First-principles data

Within HISS, interstitial O near the interface of amorphous Al2O3 on amorphous In3GaZn2O8 (2.9 Å into the amorphous Al2O3 from interface 2, bonded to 2 Al + 1 In at charge +2, bonded to 2 Al + 1 Zn at charge -2) (remark: one site in one model; a metastable level in HSE06; the defect moves or rebonds away from this site; its depth differs with its charge; the same calculation in HSE06 missed its lab check) is found to have a 0/-1 CTL referenced to the VBM of amorphous In3GaZn2O8 of 2.56 eV. Within TASK, Ga on Hf's site near the interface of amorphous HfO2 on amorphous In3GaZn2O8 (0.1 Å into the amorphous In3GaZn2O8 from interface 1, at a site bonded to 6 O) (remark: one site in one model; the glass itself may hold the carrier; involves a charge at which the stack's own anions bond to each other; the same calculation in HSE06 missed its lab check) is found to have a +1/-1 CTL referenced to the VBM of amorphous In3GaZn2O8 of 0.26 eV.